Simulation summary

formula  symmetry  case  functional  remark  result
Co₃CuAu₄In₄  P2/m  -  PET-OMat-S (machine-learned potential)  -  Hill-averaged shear modulus G_H 40.42 GPa; VRH-averaged elastic modulus E 105.8 GPa; frequency of the highest optical mode at Γ in the computed cell 238.8 cm^-1; energy relative to the composition-weighted average of CuAuIn and CoAuIn in their Imma forms -2.123 meV atom⁻¹; VRH Poisson's ratio 0.308; longitudinal wave speed c_L in a polycrystal 3.676 km/s
La₂Ni₂Ga  Cmmm  neutral antisite Ni on the Ga sublattice (Ni(Ga)), periodic cell with 30 atoms  r²SCAN+rVV10  -  electronic density of states near the Fermi level (within about 0.4 eV) 0.739 states/eV per atom
MgYSn₂  I4/mmm  -  MACE-MPA-0 (machine-learned potential)  -  c44 7.14 GPa; VRH Poisson's ratio 0.389
MgZn₃Se₂Te₂  Cm  Te-site P (P(Te)) (next to 2 Mg and 2 Zn), dopant: P, 25%  WC  -  theoretical max. energy gap near E_F 0.502 eV; theoretical occupied-unoccupied gap 0.000 eV
ordered Ta₀.₃₇₅Nb₀.₆₂₅N  P3m1  -  r2SCAN  -  ΔH_f -1.37 eV per atom
Y₂Ge₃N₄O₃  -  thin film exposing the (100) face, ≈8-Å-thick layer with the outermost N substituted by Sb, indices in the ordered crystal's lattice basis  LDA  -  electron affinity 3.99 eV
Nb₂O₃  C2/c  (110)-oriented surface, 8.8 Å slab  r2SCAN  -  surface energy 1.93 J/m^2
β-MoNi₄  -  (101)-oriented surface, 8.9 Å slab  AM05  -  electronic density of states near the Fermi level (within about 0.2 eV) 1.056 states/eV per atom
SrAuAg₂  R3m  Ag-site Mg (Mg(Ag)) (10-fold site), on 1 of 16 sublattice sites  PBEsol  -  substitution energy -0.18 eV
Co₃Pd₂  P3m1  -  r2SCAN  -  lattice parameter a 2.642 Å; lattice parameter c 20.95 Å
Pt₅S₄Se₃Te₃  P3m1  neutral antisite Te on the S sublattice (Te(S)) (site 3 of 4), 45-atom cell, chemical potentials of the pure elements  HSE06+D3(BJ)  doubtful: it includes the strain energy of another functional's geometry  defect formation enthalpy ΔH_f -0.48 eV
Mg₂HfGa₅  I4/mmm  (100)-oriented surface, 6.0 Å slab  PBEsol  -  electronic density of states near the Fermi level (within about 0.2 eV) 0.560 states/eV per atom
Pd2NiSb6  P-31m  (11-20) surface, 13.2 Å film  HSE06  -  theoretical VBM–CBM gap 0.00 eV
CdZn3Se2Te2  Cm  (010) surface, 6.3 Å film  r²SCAN+D3(BJ)  -  ionization potential 5.85 eV
Sr2AlNbO6  Fm-3m  -  PBEsol  -  theoretical max. energy gap near E_F 3.031 eV; theoretical occupied-unoccupied gap 3.031 eV
Ni₄CuIn  F-43m  Ni-site Ag (Ag(Ni)), on 1 of 16 sublattice sites  r2SCAN  not the ground state; doubtful  substitution energy 1.07 eV